Q: What does rVV10 give for a sheet of Zr2WTiTe8 (C2/m) (2 layers)?
A: The vacuum work function is 4.9 eV.

Q: What does r2SCAN meta-GGA give for gold indium antimonide (Au4In3Sb) (Pmm2)?
A: The formation energy from the elements is -0.2 eV per atom.

Task: estimate the DFT (PBEsol) result for the (100) surface plane of Sc-Pd-In compound ScPd2In7 (I4/mmm) (film 9.0 angstroms in thickness) (remark: doubtful).
Answer: density of states within about 0.2 eV of the Fermi energy 0.611 states/eV per atom

Task: estimate the DFT-LDA result for a sheet of HfZrV2S8 (C2/m) (2 layers).
Answer: vacuum work function 6.1 eV

Q: What does MACE-MPA-0 (machine-learned potential) give for Ge1 Sn1 Te3 (Ima2) (remark: doubtful: it relaxed to a cell whose proportions differ from the given one's by over 8%)?
A: The formation energy from the elements is -0.1 eV per atom.

Q: What does HSE06 hybrid DFT give for O8 Si1 Ti3 (Cm)?
A: The calculated largest energy gap near the Fermi level is 4.334 eV and the calculated energy separation between the highest filled and lowest empty states is 4.334 eV.

Task: estimate the HSE06 hybrid DFT result for A15 V3Ir (Pm-3n).
Answer: density of states within about 0.4 eV of the Fermi energy 0.406 states/eV per atom

Task: estimate the rev-vdW-DF2 result for a neutral Li interstitial in Al3N2As (P3m1) (36-atom cell).
Answer: density of states within about 0.4 eV of the Fermi energy 0.099 states/eV per atom

Task: estimate the DFT (PBEsol) result for the (110) surface plane of Mn-Fe-Ni compound MnFe2Ni (P4mm) (film 3.4 angstroms in thickness).
Answer: average nearest-neighbor distance 2.413 Å, extent of the slab's atomic coordinates along the surface normal 2.056 Å and minimum distance between any two atoms 2.374 Å

Task: estimate the AM05 result for the point defect Ni_Ru (q = 0) in Ru-Ni-Cu-Al compound RuNiCu2Al4 (Amm2) (32-atom cell, μi = μi(pure element)) (remark: doubtful: it includes the strain energy of another functional's geometry).
Answer: formation energy E_f 0.3 eV

Task: estimate the SevenNet-l3i5 (machine-learned potential) result for the point defect Mn_i (q = 0) in Mg-Mn-Bi compound Mg14MnBi (P-6m2) (32-atom cell, μi = μi(pure element)).
Answer: formation energy E_f 1.7 eV

Q: What does HSE06 hybrid DFT give for the (10-10) surface plane of Ni1 Po1 (P63/mmc) (film 14.4 angstroms in thickness)?
A: The calculated energy band gap is 0.0 eV.